Computed values

## In₃Mg (No. 139), constrained to the TiIn₃ lattice
DFT-HSE06 results
calculated VBM–CBM gap: 0.00 eV

## Sr2Ca4GeO8 (I4/mmm)
DFT-HSE06 results
calculated VBM–CBM gap: 3.68 eV

## GaInSSe (No. 12)
GW (G₀W₀@r²SCAN) results
calculated VBM–CBM gap: 2.11 eV

## Ca2Cd2AsS2Cl (Imm2), on the lattice of Ca2Mg2AsS2Cl
r²SCANh results
calculated VBM–CBM gap: 1.77 eV